Computed values

Q: What does r2SCAN give for the (11-22) surface plane of Pd6S [P-31c]?
A: The surface energy γ is 1.2 J/m2.

Q: What does r2SCAN+rVV10 give for the (001) surface plane of carbon monoxide [Pnma]?
A: The surface energy γ is 0.1 J/m2.

Task: estimate the r2SCAN result for the (100) surface plane of Mg4NiMn3O8 [C222].
Answer: surface energy γ 0.9 J/m2

Task: estimate the r2SCAN result for the (112) surface plane of strontium carbonate [C2/c] (remark: perhaps lowered by a distortion).
Answer: surface energy γ 0.1 J/m2

Task: estimate the r2SCAN+rVV10 result for the (001) surface plane of Cu(SO2)4(AsF6)2 [P21/c].
Answer: surface energy γ 0.2 J/m2

Task: estimate the r2SCAN+rVV10 result for the (10-11) surface plane of Ge3Te2Se [P-3m1] (remark: perhaps lowered by a distortion).
Answer: surface energy γ 0.4 J/m2

Q: What does PBEsol give for the (100) surface plane of NbVMn4 [F-43m] (spin-unpolarized)?
A: The surface energy γ is 3.4 J/m2.

Task: estimate the r2SCAN result for the (10-11) surface of NiAs-type RhBi [P63/mmc].
Answer: surface energy γ 0.8 J/m2

Q: What does r2SCAN give for the (111) surface plane of Ba7Tc8O24 [Pm-3m]?
A: The surface energy γ is 1.4 J/m2.

Q: What does r2SCAN give for the (01-12) surface plane of ZnAt2 [P-3m1]?
A: The surface energy γ is 0.1 J/m2.

Q: What does r2SCAN give for the (10-1) surface of Ta2Se3 [P21/m]?
A: The surface energy γ is 0.1 J/m2.

Task: estimate the r2SCAN result for the (110) surface plane of Li2MnO2 [I-42d] (remark: perhaps lowered by a distortion).
Answer: surface energy γ 0.5 J/m2